Simulation summary

1. Cd3Zn3Se2Te4 (space group Cm, #8): r²SCAN mean distance from the Se site to its 4 nearest neighbours 2.612 Å